Relaxed structures from a DFT study of an ordered monolayer of the thiol C10H5F17S (R-SH → RS* + ½ H2, R = 1H,1H,2H,2H-perfluorodecyl) on bare CoSi2(111), ending in a Si-Co-Si trilayer

They can include metastable forms, forms that only their symmetry keeps from distorting, and reference structures, such as a clean host or a free molecule. Many lattices were held, and may come from another functional. Learned potentials proposed many of the starting structures, and made any amorphous part.

A slab (20 C, 15 Co, 34 F, 8 H, 2 S and 30 Si atoms), relaxed in rev-vdW-DF2 with the first 15 atoms held:
109
Lattice="-9.3821 3.2501 0 0 -6.5001 0 0 0 42" pbc="T T F"
Si -5.629 -3.25 1
Si -1.876 -3.25 1
Si -7.506 0 1
Si -3.753 0 1
Si 0 0 1
Co -3.753 -4.333 1.766
Co 0 -4.333 1.766
Co -5.629 -1.083 1.766
Co -1.877 -1.083 1.766
Co -7.506 2.167 1.766
Si -1.877 -5.417 2.532
Si -7.506 -2.167 2.532
Si -3.753 -2.167 2.532
Si 0 -2.167 2.532
Si -5.629 1.083 2.532
Si -3.738 -4.359 4.047
Si -1.89 -1.113 4.043
Si -7.492 2.165 4.033
Si -9.359 -1.082 4.054
Si -5.642 -1.089 4.051
Co -1.85 -5.445 4.871
Co -7.499 -2.187 4.942
Co -3.781 -2.194 4.886
Co -9.366 1.108 4.879
Co -5.629 1.097 4.888
Si -1.872 -3.253 5.647
Si -7.499 0.004 5.711
Si -3.753 -0.013 5.678
Si -5.638 -3.256 5.774
Si -9.37 -3.249 5.758
Si -1.833 -5.456 7.159
Si -3.784 -2.213 7.194
Si -9.38 1.112 7.177
Si -5.597 1.091 7.18
Si -7.501 -2.212 7.269
Co -1.865 -3.269 7.936
Co -7.505 -0.006 8.027
Co -3.753 -0.008 7.995
Co -5.634 -3.285 8.229
Co -0.043 0.007 8.219
Si -1.969 -1.142 8.631
Si -3.609 -4.4 8.737
Si -0.026 -4.242 8.669
Si -5.633 -1.029 8.651
Si -7.518 2.091 8.739
S -4.793 -3.525 10.391
S -8.683 -3.409 10.4
H -5.429 0.653 10.571
H -9.306 0.8 10.878
H -1.279 -1.322 11.144
C -0.201 -1.475 11.313
C -5.472 1.513 11.26
H -6.526 1.742 11.467
F -4.797 -1.18 12.443
H -3.641 1.067 12.378
C -4.72 1.207 12.557
C -9.27 1.836 12.807
F -0.191 -3.776 12.986
F -6.652 -0.114 13.04
H -8.192 1.736 13.004
C -5.27 -0.087 13.147
H -4.837 -4.478 13.289
F -1.966 -2.472 13.269
H -0.229 -0.464 13.253
C -0.606 -2.557 13.502
F -6.477 -2.173 14.634
C -4.928 -0.308 14.646
F -3.577 -0.163 14.802
F -4.331 -2.594 14.951
C -0.384 -2.593 15.046
F -2.023 -4.327 15.205
C -5.337 -1.717 15.238
F -8.431 0.839 15.295
F -9.272 -1.632 15.441
F -5.548 0.689 15.353
F -1.064 -1.538 15.592
C -0.826 -3.931 15.735
C -5.593 -1.684 16.787
F -6.887 -3.677 16.936
F -6.731 -0.962 16.998
F -4.69 -3.862 17.204
C -1.001 -3.825 17.293
F -4.534 -1.052 17.378
C -5.776 -3.084 17.47
F -2.093 -3.043 17.528
F -2.308 0.694 17.472
F -0.11 -5.988 17.763
F -9.279 0.03 17.825
C -1.201 -5.207 18.008
C -5.934 -3.018 19.035
F -5.846 1.082 19.074
F -6.793 -2.017 19.378
F -7.811 2.058 19.411
C -1.384 -5.135 19.566
F -4.71 -2.743 19.575
F -1.33 -1.045 19.569
C -6.474 2.146 19.657
F -2.261 -4.144 19.892
F -3.27 -0.043 19.955
F -0.174 -4.844 20.128
C -1.927 0.022 20.178
C -6.272 2.022 21.203
F -4.969 -4.639 21.514
F -6.956 0.94 21.64
C -1.689 -0.127 21.715
F -6.743 -3.378 21.832
F -0.382 -0.34 21.982
F -2.397 -1.187 22.163
F -2.1 -5.518 22.37

A slab (20 C, 15 Co, 34 F, 8 H, 2 S and 30 Si atoms), relaxed in rev-vdW-DF2 with the first 15 atoms held:
109
Lattice="-9.3821 3.2501 0 0 -6.5001 0 0 0 42" pbc="T T F"
Si -5.629 -3.25 1
Si -1.876 -3.25 1
Si -7.506 0 1
Si -3.753 0 1
Si 0 0 1
Co -3.753 -4.333 1.766
Co 0 -4.333 1.766
Co -5.629 -1.083 1.766
Co -1.877 -1.083 1.766
Co -7.506 2.167 1.766
Si -1.877 -5.417 2.532
Si -7.506 -2.167 2.532
Si -3.753 -2.167 2.532
Si 0 -2.167 2.532
Si -5.629 1.083 2.532
Si -3.755 -4.337 4.035
Si -9.371 -1.109 4.042
Si -7.522 2.137 4.043
Si -5.618 -1.097 4.052
Si -1.892 -1.074 4.052
Co -1.883 -5.392 4.899
Co -7.492 -2.203 4.871
Co -3.748 -2.186 4.931
Co -0.029 -2.188 4.88
Co -5.628 1.094 4.885
Si -7.513 -0.023 5.654
Si -3.757 0.002 5.708
Si -0.004 -0.008 5.686
Si -5.625 -3.248 5.754
Si -1.889 -3.249 5.768
Si -1.85 -5.398 7.197
Si -7.49 -2.211 7.175
Si -0.044 -2.215 7.172
Si -5.668 1.091 7.175
Si -3.749 -2.195 7.251
Co -7.518 -0.033 7.949
Co -3.75 0.002 8.019
Co -9.37 3.209 8.006
Co -5.623 -3.24 8.17
Co -1.832 -3.245 8.241
Si -3.763 -4.405 8.685
Si -9.302 -1.145 8.673
Si -5.629 -0.999 8.666
Si -1.867 -0.995 8.686
Si -7.595 2.064 8.716
S -6.155 -3.868 10.296
S -2.707 -3.437 10.374
H -7.682 -2.023 10.725
H -1.775 -5.659 10.754
C -2.086 -4.826 11.406
C -7.122 -2.721 11.368
H -8.613 2.217 11.611
H -4.058 0.85 11.802
H -1.206 -4.436 11.944
H -6.398 -2.144 11.967
C -8.089 -3.534 12.229
C -3.203 -5.243 12.366
F -2.368 -0.954 12.638
H -8.861 -2.871 12.653
H -3.56 -4.38 12.951
F -6.216 1.703 13.062
C -2.713 0.196 13.331
C -7.417 2.291 13.411
F -7.995 -0.034 13.462
F -0.231 -1.829 13.803
F -4.879 -0.653 13.764
F -1.576 -5.849 13.98
C -8.3 1.162 14.068
F -7.101 -3.257 14.357
C -3.754 -0.213 14.417
F -3.371 -2.541 14.79
F -4.066 0.915 15.128
C -3.326 -1.331 15.435
C -8.123 1.027 15.612
F -0.702 -3.567 15.795
F -8.134 -1.354 15.833
F -2.053 -1.097 15.855
F -6.785 0.999 15.869
C -8.799 -0.24 16.248
F -8.669 2.135 16.197
F -5.535 -1.266 16.342
C -4.234 -1.404 16.715
F -4.942 -3.666 16.951
F -2.839 -3.206 17.468
C -4.119 -2.745 17.528
F -3.886 -0.362 17.528
C -8.799 -0.221 17.82
F -0.947 -5.315 17.853
F -7.541 0.093 18.242
F -8.193 -2.485 18.281
F -0.277 -2.505 18.253
C -9.207 -1.592 18.472
C -4.512 -2.583 19.041
F -5.602 -1.766 19.131
F -6.076 -4.358 19.31
F -3.918 -4.871 19.421
C -4.858 -3.935 19.748
F -3.468 -1.999 19.699
C -0.104 -4.748 20.01
F -1.305 -0.323 20.12
F -1.234 -4.013 20.218
F -8.434 -0.876 20.619
C -0.315 -6.126 20.721
F -8.569 2.883 20.71
C -4.923 -3.855 21.309
F -5.726 -2.838 21.697
F -3.696 -3.676 21.84
F -5.43 1.484 21.779
F -0.664 -5.892 22.006

A slab (20 C, 15 Co, 34 F, 8 H, 2 S and 30 Si atoms), relaxed in rev-vdW-DF2 with the first 15 atoms held:
109
Lattice="-9.3821 3.2501 0 0 -6.5001 0 0 0 42" pbc="T T F"
Si -5.629 -3.25 1
Si -1.876 -3.25 1
Si -7.506 0 1
Si -3.753 0 1
Si 0 0 1
Co -3.753 -4.333 1.766
Co 0 -4.333 1.766
Co -5.629 -1.083 1.766
Co -1.877 -1.083 1.766
Co -7.506 2.167 1.766
Si -1.877 -5.417 2.532
Si -7.506 -2.167 2.532
Si -3.753 -2.167 2.532
Si 0 -2.167 2.532
Si -5.629 1.083 2.532
Si -3.736 -4.378 4.046
Si -1.893 -1.125 4.049
Si -7.505 2.165 4.029
Si -9.362 -1.084 4.052
Si -5.644 -1.087 4.051
Co -1.853 -5.454 4.876
Co -7.503 -2.186 4.935
Co -3.778 -2.214 4.881
Co -9.378 1.1 4.881
Co -5.633 1.097 4.881
Si -3.754 -0.024 5.645
Si -1.873 -3.272 5.661
Si -7.51 0.01 5.702
Si -5.645 -3.262 5.761
Si -9.37 3.245 5.753
Si -1.828 -5.485 7.174
Si -3.796 -2.251 7.18
Si -7.502 -2.18 7.245
Si -0.029 -2.144 7.176
Si -5.597 1.096 7.177
Co -3.745 -0.059 7.94
Co -1.879 -3.296 7.963
Co -7.5 0.012 8.014
Co -5.638 -3.26 8.242
Co -9.375 -3.238 8.217
Si -7.517 2.12 8.616
Si -3.644 -4.461 8.711
Si -1.987 -1.197 8.733
Si -9.375 -0.982 8.679
Si -5.632 -1.008 8.658
S -0.837 -0.142 10.331
S -4.794 -3.566 10.373
H -6.143 0.922 10.69
H -9.036 1.012 10.762
H -3.69 0.469 11.27
C -5.542 1.557 11.358
C -9.363 1.863 11.381
H -8.479 2.385 11.782
F -6 -1.085 11.982
C -4.436 0.752 12.033
H -1.711 -2.483 12.073
H -6.207 2.05 12.086
C -0.933 -1.824 12.487
F -3.861 -1.492 12.453
C -4.888 -0.581 12.632
H -3.917 1.34 12.807
H -1.432 -0.953 12.942
F -8.873 -0.375 13.091
C -0.207 -2.555 13.597
F -2.032 -3.978 14.022
C -5.196 -0.567 14.157
F -8.685 1.538 14.212
F -6.776 -2.358 14.256
F -6.213 0.324 14.373
F -4.634 -2.879 14.462
C -1.202 -3.094 14.673
C -5.587 -1.955 14.794
F -4.072 -0.101 14.783
F -1.95 -2.034 15.114
F -9.195 -1.591 15.492
C -0.589 -3.803 15.927
F -2.474 -5.217 16.238
C -5.727 -1.934 16.362
F -5.175 -4.252 16.603
F -7.324 -3.703 16.564
F -9.194 0.354 16.585
F -6.701 -1.033 16.674
C -1.648 -4.383 16.932
F -4.547 -1.521 16.909
C -6.092 -3.324 17.007
F -2.378 -3.351 17.448
F -0.504 0.151 17.613
C -1.046 -5.206 18.125
C -6.095 -3.311 18.582
F -3.282 0.554 18.608
F -0.063 -4.478 18.727
F -6.048 0.795 18.696
F -4.811 -3.154 19.018
F -6.838 -2.255 19.022
F -8.005 1.799 18.964
C -2.114 -5.592 19.22
C -6.672 1.884 19.231
F -1.599 -1.421 19.395
F -2.339 -4.497 20.002
C -1.676 -0.28 20.14
F -0.447 0.006 20.663
C -6.5 1.798 20.785
F -3.878 -0.884 20.886
F -5.197 1.726 21.13
F -7.124 0.678 21.216
C -2.635 -0.595 21.335
F -7.053 -3.631 21.395
F -2.152 -1.676 21.99
F -2.703 0.438 22.199

A slab (10 C, 9 Co, 17 F, 4 H, 1 S and 18 Si atoms), relaxed in rev-vdW-DF2 with the first 9 atoms held:
59
Lattice="-5.6293 3.2501 0 0 -6.5001 0 0 0 42" pbc="T T F"
Si -1.876 -3.25 1
Si -3.753 0 1
Si 0 0 1
Co 0 -4.333 1.766
Co -1.877 -1.083 1.766
Co -3.753 2.167 1.766
Si -3.753 -2.167 2.532
Si 0 -2.167 2.532
Si -1.877 1.083 2.532
Si -0.018 -4.322 4.045
Si -1.915 -1.105 4.045
Si -3.752 2.142 4.046
Co -3.787 -2.191 4.891
Co -0.02 -2.145 4.886
Co -1.863 1.058 4.895
Si -1.883 -3.259 5.691
Si -3.766 -0.002 5.67
Si -0.012 -0.01 5.761
Si -3.822 -2.212 7.189
Si -0.025 -2.136 7.195
Si -1.855 1.047 7.211
Co -1.892 -3.244 8.005
Co -3.767 -0.022 7.963
Co -5.628 3.236 8.252
Si -3.687 2.116 8.646
Si -0.002 -4.256 8.658
Si -2.018 -1.156 8.779
S -0.823 -0.18 10.373
H -5.499 0.855 10.764
H -3.666 -4.011 11.326
C -0.082 -1.518 11.395
H -0.854 -1.782 12.135
C -4.453 2.272 12.073
F -3.593 0.076 12.446
H -4.671 -3.293 12.613
F -1.627 -4.551 12.823
C -3.895 1.274 13.068
C -2.604 -4.699 13.779
F -4.837 0.994 14.039
F -2.896 -3.459 14.279
F -1.814 -0.346 14.448
F -5.35 -1.918 14.623
C -2.042 0.912 14.941
C -0.699 -5.059 15.574
F -0.853 -3.746 15.904
F -2.99 0.84 15.917
F -3.541 -2.072 16.531
F -0.085 -0.656 16.52
C -0.233 -5.842 16.857
C -4.517 -2.068 17.485
F -1.202 -5.732 17.813
F -4.712 -0.785 17.911
F -3.757 -4.193 18.288
F -1.661 -2.385 18.457
C -3.999 -2.915 18.699
C -2.675 -2.388 19.35
F -4.953 -2.935 19.675
F -2.832 -1.14 19.841
F -2.348 -3.217 20.368

A slab (10 C, 9 Co, 17 F, 4 H, 1 S and 18 Si atoms), relaxed in rev-vdW-DF2 with the first 9 atoms held:
59
Lattice="-5.6293 3.2501 0 0 -6.5001 0 0 0 42" pbc="T T F"
Si -1.876 -3.25 1
Si -3.753 0 1
Si 0 0 1
Co 0 -4.333 1.766
Co -1.877 -1.083 1.766
Co -3.753 2.167 1.766
Si -3.753 -2.167 2.532
Si 0 -2.167 2.532
Si -1.877 1.083 2.532
Si -0.021 -4.322 4.045
Si -1.919 -1.107 4.046
Si -3.752 2.141 4.046
Co -3.791 -2.193 4.892
Co -0.024 -2.143 4.886
Co -1.865 1.055 4.895
Si -1.886 -3.26 5.686
Si -3.769 -0.004 5.663
Si -0.017 -0.013 5.762
Si -3.83 -2.221 7.192
Si -0.029 -2.137 7.195
Si -1.861 1.044 7.209
Co -1.898 -3.251 7.996
Co -3.776 -0.023 7.95
Co -0.003 -0.02 8.263
Si -0.008 -4.263 8.649
Si -2.022 -1.154 8.741
Si -3.686 2.112 8.667
S -0.845 -0.253 10.382
H -5.287 0.881 10.662
C -0.181 -1.678 11.34
H -1.957 -2.921 11.36
H -5.077 2.01 12.037
C -1.318 -2.382 12.082
F -5.515 -1.005 12.463
H -1.945 -1.662 12.632
F -2.483 -4.992 12.842
C -0.758 -3.375 13.083
C -1.868 -4.215 13.796
F -0.032 -2.709 14.051
F -2.795 -3.335 14.287
F -0.414 -5.975 14.485
F -2.94 -0.422 14.665
C -1.388 -5.142 14.969
C -2.518 0.47 15.613
F -0.853 -4.349 15.94
F -3.561 1.274 15.965
F -1.027 -1.15 16.522
F -3.694 -2.076 16.592
C -2.064 -0.34 16.885
C -3.195 -1.224 17.534
F -1.634 0.542 17.834
F -4.196 -0.399 17.961
F -1.749 -2.952 18.35
F -4.391 -3.816 18.544
C -2.723 -2.086 18.756
C -3.848 -2.948 19.426
F -2.214 -1.266 19.72
F -4.825 -2.166 19.932
F -3.29 -3.653 20.436

A slab (10 C, 9 Co, 17 F, 4 H, 1 S and 18 Si atoms), relaxed in rev-vdW-DF2 with the first 9 atoms held:
59
Lattice="-5.6293 3.2501 0 0 -6.5001 0 0 0 42" pbc="T T F"
Si -1.876 -3.25 1
Si -3.753 0 1
Si 0 0 1
Co 0 -4.333 1.766
Co -1.877 -1.083 1.766
Co -3.753 2.167 1.766
Si -3.753 -2.167 2.532
Si 0 -2.167 2.532
Si -1.877 1.083 2.532
Si -0.022 -4.315 4.045
Si -1.914 -1.095 4.044
Si -3.751 2.156 4.047
Co -3.797 -2.173 4.886
Co -0.013 -2.142 4.886
Co -1.867 1.068 4.899
Si -1.894 -3.243 5.672
Si -3.762 0.004 5.699
Si -0.009 -6.494 5.759
Si -3.815 -2.18 7.199
Si -0.02 -2.108 7.186
Si -1.86 1.059 7.214
Co -1.888 -3.248 7.964
Co -3.794 -0.01 8.014
Co -0.01 -0.019 8.242
Si -3.696 2.117 8.646
Si -1.967 -1.139 8.664
Si -0.036 -4.2 8.78
S -0.278 -5.733 10.37
H -3.514 -2.18 10.758
H -3.991 1.913 11.328
C -4.377 -2.441 11.391
C -4.201 -3.797 12.073
H -4.54 -1.639 12.129
F -1.868 -3.429 12.436
H -5.115 2.417 12.617
F -2.539 0.421 12.839
C -3.054 -3.766 13.064
C -2.858 1.362 13.789
F -3.283 -2.803 14.028
F -4.066 1.019 14.337
F -0.573 -4.792 14.373
F -1.003 -0.91 14.651
C -1.772 -5.175 14.917
C -1.568 -0.088 15.587
F -2.128 -4.277 15.877
F -2.781 -0.596 15.946
F -5.066 -2.797 16.503
F -5.606 0.892 16.594
C -0.648 -0.067 16.863
C -0.426 -1.475 17.532
F -1.22 -5.758 17.801
F -1.627 -1.914 18.012
F -3.793 2.118 18.228
F -4.465 -0.56 18.593
C -5.024 1.78 18.712
C -4.864 0.407 19.449
F -5.401 2.702 19.645
F -0.392 -3.224 20.033
F -3.921 0.55 20.408

A slab (20 C, 21 Co, 34 F, 8 H, 2 S and 42 Si atoms), relaxed in rev-vdW-DF2 with the first 21 atoms held:
127
Lattice="-13.135 -3.2501 0 0 -6.5001 0 0 0 42" pbc="T T F"
Si -11.258 -6.5 1
Si -7.506 -6.5 1
Si -3.753 -6.5 1
Si -9.382 -3.25 1
Si -5.629 -3.25 1
Si -1.876 -3.25 1
Si 0 0 1
Co -9.382 -7.583 1.766
Co -5.629 -7.583 1.766
Co -11.259 -4.333 1.766
Co -7.506 -4.333 1.766
Co -3.753 -4.333 1.766
Co 0 -4.333 1.766
Co -1.877 -1.083 1.766
Si -11.259 -8.667 2.532
Si -9.382 -5.417 2.532
Si -5.629 -5.417 2.532
Si -1.877 -5.417 2.532
Si -7.506 -2.167 2.532
Si -3.753 -2.167 2.532
Si 0 -2.167 2.532
Si -13.123 -7.567 4.047
Si -9.396 -7.589 4.049
Si -5.633 -7.607 4.046
Si -11.23 -4.336 4.046
Si -7.505 -4.32 4.041
Si -1.875 -1.111 4.045
Si -3.753 -4.389 4.056
Co -3.755 -2.208 4.846
Co -11.283 -8.674 4.906
Co -5.657 -5.451 4.889
Co -1.844 -5.455 4.881
Co -13.12 -5.385 4.894
Co -9.349 -5.421 4.902
Co -7.512 -2.148 4.896
Si -3.752 -6.527 5.637
Si -1.855 -3.276 5.644
Si -11.251 -6.488 5.696
Si -5.651 -3.28 5.682
Si -9.384 -3.24 5.709
Si -7.507 -6.507 5.777
Si -13.126 -3.251 5.781
Si -3.751 -2.263 7.124
Si -11.29 -8.669 7.219
Si -5.638 -5.485 7.214
Si -1.85 -5.483 7.206
Si -9.33 -5.41 7.213
Si -7.477 -2.141 7.203
Si -0.013 -2.125 7.208
Co -3.737 -6.582 7.932
Co -1.872 -3.309 7.94
Co -11.258 -6.451 7.999
Co -5.627 -3.304 7.999
Co -9.365 -3.207 8.027
Co -7.511 -6.514 8.242
Co -13.112 -3.254 8.26
Si -3.757 -4.394 8.625
Si -5.507 -7.699 8.738
Si -9.474 -7.571 8.676
Si -13.093 -7.507 8.652
Si -11.147 -4.341 8.716
Si -7.528 -4.272 8.687
Si -1.988 -1.208 8.728
S -6.682 -6.792 10.379
H -1.828 -4.976 10.442
S -0.642 -0.59 10.387
H -8.082 -2.278 10.734
C -1.449 -5.663 11.214
C -7.365 -8.217 11.353
H -3.392 -6.568 11.56
H -6.511 -2.378 11.567
F -10.167 -7.604 11.721
H -0.641 -5.153 11.765
F -3.633 -3.962 11.888
F -9.013 -5.717 11.965
C -2.584 -6.09 12.142
C -9.261 -6.955 12.537
C -7.988 -7.768 12.676
F -11.837 -5.701 12.788
C -3.158 -4.861 12.826
H -2.242 -6.798 12.913
F -5.391 -5.627 13.052
H -7.273 -7.188 13.279
H -8.246 -2.174 13.253
F -2.185 -4.199 13.555
C -4.327 -5.185 13.801
C -9.97 -6.699 13.904
C -11.06 -5.574 13.903
F -10.436 -4.357 13.869
F -4.939 -2.872 13.932
F -10.556 -7.872 14.305
F -0.129 -0.554 14.266
F -7.188 -4.147 14.437
F -3.928 -6.208 14.617
C -4.82 -3.999 14.701
F -9.012 -6.361 14.826
F -12.908 -6.618 14.994
C -11.991 -5.62 15.168
C -12.762 -4.283 15.448
C -6.207 -4.272 15.386
F -3.892 -3.771 15.673
F -1.885 -1.727 15.766
F -6.216 -5.549 15.865
F -11.885 -3.37 15.946
F -8.807 -2.739 16.088
F -6.259 -2.015 16.143
F -1.476 -5.444 16.206
F -11.227 -5.899 16.265
C -0.823 -1.218 16.458
C -6.533 -3.287 16.563
C -8.03 -3.345 17.035
F -8.408 -4.652 17.143
C -1.27 -6.396 17.163
F -3.64 -6.871 17.294
F -0.461 -2.112 17.426
F -5.732 -3.591 17.623
F -10.345 -7.991 17.922
C -2.57 -6.503 18.03
F -0.279 -5.976 18.002
F -7.669 -7.924 18.414
C -8.288 -2.642 18.411
F -2.818 -5.288 18.57
F -10.489 -3.568 18.639
C -9.798 -8.909 18.745
F -2.399 -0.898 19.028
F -7.764 -3.411 19.406
F -9.895 -8.459 20.016

A slab (20 C, 21 Co, 34 F, 8 H, 2 S and 42 Si atoms), relaxed in rev-vdW-DF2 with the first 21 atoms held:
127
Lattice="-13.135 -3.2501 0 0 -6.5001 0 0 0 42" pbc="T T F"
Si -11.258 -6.5 1
Si -7.506 -6.5 1
Si -3.753 -6.5 1
Si -9.382 -3.25 1
Si -5.629 -3.25 1
Si -1.876 -3.25 1
Si 0 0 1
Co -9.382 -7.583 1.766
Co -5.629 -7.583 1.766
Co -11.259 -4.333 1.766
Co -7.506 -4.333 1.766
Co -3.753 -4.333 1.766
Co 0 -4.333 1.766
Co -1.877 -1.083 1.766
Si -11.259 -8.667 2.532
Si -9.382 -5.417 2.532
Si -5.629 -5.417 2.532
Si -1.877 -5.417 2.532
Si -7.506 -2.167 2.532
Si -3.753 -2.167 2.532
Si 0 -2.167 2.532
Si -9.391 -7.561 4.047
Si -5.657 -7.596 4.047
Si -11.253 -4.333 4.036
Si -7.481 -4.344 4.048
Si -1.862 -1.086 4.037
Si -13.129 -7.608 4.056
Si -3.745 -4.321 4.055
Co -13.125 -5.42 4.845
Co -11.239 -8.681 4.908
Co -9.369 -5.388 4.89
Co -5.6 -5.439 4.899
Co -1.889 -5.436 4.898
Co -7.549 -2.176 4.892
Co -3.756 -2.137 4.888
Si -5.642 -3.245 5.637
Si -11.252 -6.498 5.67
Si -7.505 -6.499 5.7
Si -13.131 -3.256 5.71
Si -1.87 -3.251 5.652
Si -3.74 -6.491 5.77
Si -9.394 -3.248 5.778
Si -13.129 -5.427 7.14
Si -11.229 -8.687 7.233
Si -9.379 -5.361 7.197
Si -5.585 -5.445 7.215
Si -1.887 -5.441 7.216
Si -7.559 -2.185 7.209
Si -3.738 -2.093 7.194
Co -1.874 -3.267 7.948
Co -5.625 -3.245 7.915
Co -11.234 -6.503 7.966
Co -7.509 -6.517 8.018
Co 0 -6.499 8.028
Co -3.729 -6.517 8.269
Co -9.389 -3.281 8.256
Si -13.112 -7.558 8.647
Si -5.681 -7.64 8.646
Si -7.434 -4.392 8.636
Si -11.361 -4.421 8.725
Si -3.757 -4.205 8.673
Si -1.795 -1.175 8.699
Si -9.383 -7.466 8.771
S -3.903 -5.571 10.39
S -9.605 -2.475 10.396
H -7.187 -2.436 10.532
H -1.482 -5.685 10.554
H -1.957 -3.301 11.049
C -2.288 -5.434 11.261
C -7.995 -2.517 11.275
H -7.988 -6.914 11.797
H -7.933 -3.51 11.751
F -12.875 -7.856 11.923
C -2.058 -4.044 11.859
H -2.321 -6.212 12.041
F -5.523 -1.436 12.012
F -13.114 -5.141 12.095
C -7.888 -7.892 12.3
H -2.881 -3.735 12.521
C -0.774 -4.067 12.669
C -6.524 -7.942 12.969
H -8.665 -7.966 13.077
F -6.298 -5.593 13.186
C -0.301 -2.669 13.18
F -11.192 -6.649 13.549
F -10.886 -4.041 13.527
F -6.371 -2.609 13.693
F -0.937 -4.885 13.773
F -1.358 -2.084 13.826
F -3.906 -7.127 13.919
C -6.274 -6.746 13.933
C -12.203 -5.948 14.148
F -4.136 -4.576 14.441
C -11.632 -4.541 14.562
C -4.937 -6.788 14.753
F -7.317 -6.704 14.82
F -12.662 -3.691 14.815
F -12.573 -6.597 15.292
F -8.76 -3.39 15.261
C -4.578 -5.413 15.428
F -9.896 -5.692 15.727
F -5.05 -1.25 15.712
F -10.566 -8.723 15.798
C -10.728 -4.617 15.844
F -5.703 -4.878 15.983
F -2.482 -3.409 16.021
F -2.438 -6.259 16.064
C -9.844 -3.342 16.094
C -3.484 -5.526 16.551
F -11.537 -4.792 16.93
C -2.934 -4.15 17.073
F -7.027 -2.71 17.241
F -8.447 -7.53 17.322
F -0.645 -4.715 17.437
F -4.038 -6.187 17.609
C -9.349 -3.234 17.58
F -3.966 -3.48 17.67
C -8.157 -2.254 17.818
F -1.21 -1.927 17.895
F -8.95 -4.47 18.007
C -1.752 -4.27 18.097
F -10.387 -2.806 18.352
C -1.377 -2.919 18.8
F -2.068 -5.164 19.078
F -7.948 -2.145 19.149
F -0.217 -3.091 19.472
F -2.334 -2.553 19.678

A slab (20 C, 21 Co, 34 F, 8 H, 2 S and 42 Si atoms), relaxed in rev-vdW-DF2 with the first 21 atoms held:
127
Lattice="-13.135 -3.2501 0 0 -6.5001 0 0 0 42" pbc="T T F"
Si -11.258 -6.5 1
Si -7.506 -6.5 1
Si -3.753 -6.5 1
Si -9.382 -3.25 1
Si -5.629 -3.25 1
Si -1.876 -3.25 1
Si 0 0 1
Co -9.382 -7.583 1.766
Co -5.629 -7.583 1.766
Co -11.259 -4.333 1.766
Co -7.506 -4.333 1.766
Co -3.753 -4.333 1.766
Co 0 -4.333 1.766
Co -1.877 -1.083 1.766
Si -11.259 -8.667 2.532
Si -9.382 -5.417 2.532
Si -5.629 -5.417 2.532
Si -1.877 -5.417 2.532
Si -7.506 -2.167 2.532
Si -3.753 -2.167 2.532
Si 0 -2.167 2.532
Si -9.386 -7.565 4.044
Si -5.656 -7.592 4.046
Si -11.25 -4.353 4.044
Si -7.49 -4.339 4.047
Si -3.76 -4.317 4.05
Si -1.865 -1.097 4.043
Si -13.132 -7.627 4.054
Co -13.117 -5.452 4.849
Co -11.239 -8.695 4.895
Co -9.371 -5.391 4.906
Co -5.609 -5.431 4.901
Co -1.905 -5.437 4.886
Co -7.543 -2.17 4.896
Co -3.757 -2.144 4.883
Si -0.003 -0.022 5.649
Si -11.24 -6.518 5.688
Si -7.505 -6.493 5.719
Si -1.884 -3.266 5.665
Si -5.642 -3.244 5.666
Si -3.756 -6.5 5.766
Si -9.386 -3.248 5.779
Si -0.027 -2.232 7.132
Si -11.246 -8.71 7.22
Si -1.909 -5.463 7.206
Si -9.387 -5.371 7.217
Si -5.577 -5.424 7.217
Si -7.54 -2.167 7.208
Si -3.746 -2.108 7.185
Co -0.012 -0.049 7.936
Co -11.255 -6.522 8.001
Co -7.494 -6.469 8.036
Co -1.894 -3.307 7.979
Co -5.612 -3.232 7.958
Co -3.748 -6.534 8.242
Co -9.374 -3.233 8.25
Si -13.133 -7.615 8.624
Si -5.712 -7.647 8.704
Si -9.355 -7.49 8.687
Si -7.416 -4.328 8.665
Si -3.773 -4.221 8.738
Si -1.813 -1.19 8.653
Si -11.386 -4.43 8.754
S -3.923 -5.705 10.382
S -10.255 -3.409 10.358
H -1.495 -5.682 10.452
H -8.655 -5.201 10.909
C -2.288 -5.644 11.216
H -2.2 -3.489 11.439
C -9.445 -4.663 11.456
F -7.93 -2.111 11.621
H -10.229 -5.388 11.725
F -12.904 -7.634 11.82
H -2.229 -6.562 11.823
C -2.142 -4.391 12.075
F -6.632 -3.86 12.064
C -7.698 -3.118 12.538
F -5.901 -7.294 12.74
C -8.925 -3.994 12.73
C -0.786 -4.401 12.756
H -2.928 -4.33 12.843
F -0.589 -2.042 12.971
H -9.713 -3.378 13.194
F -0.622 -5.557 13.5
H -8.652 -4.781 13.455
F -11.322 -6.649 13.711
C -0.571 -3.197 13.716
F -4.868 -2.484 13.735
C -5.918 -1.61 13.831
C -7.251 -2.433 13.865
F -3.684 -6.356 14.227
F -8.259 -8.081 14.256
F -11.713 -4.172 14.517
C -12.384 -6.465 14.557
F -1.633 -3.17 14.58
F -7.116 -3.412 14.814
F -6.469 -6.078 14.964
C -5.726 -7.216 15.117
F -12.431 -7.511 15.432
C -4.243 -6.799 15.396
C -12.128 -5.152 15.379
F -3.561 -1.4 15.815
F -4.288 -4.455 15.875
F -9.974 -5.994 15.983
F -0.157 -1.508 15.964
F -6.179 -7.899 16.207
F -1.734 -5.74 16.23
F -9.698 -3.374 16.168
C -4.1 -5.663 16.483
C -11.044 -5.317 16.502
C -10.535 -3.951 17.083
C -2.703 -5.662 17.19
F -2.257 -3.298 17.316
F -11.603 -3.124 17.278
F -5.061 -5.824 17.438
F -11.578 -6.047 17.524
F -2.619 -6.751 18.006
F -7.839 -2.721 18.035
C -2.394 -4.407 18.07
F -8.922 -5.163 18.376
C -9.77 -4.093 18.442
F -9.666 -8.215 18.736
F -1.232 -4.623 18.728
C -8.92 -2.84 18.832
F -3.379 -4.205 18.975
F -10.678 -4.306 19.435
F -8.5 -2.978 20.109
